Task: estimate the HSE result for S on O's site in MgO [Fm-3m] (charge +3, spin 1/2, about C1 symmetry) (remark: this charge is never the stable one).
Answer: summed spin population Σρ(Mg) 0.02 electrons, summed spin population Σρ(O) 0.59 electrons and summed spin population Σρ(S) 0.38 electrons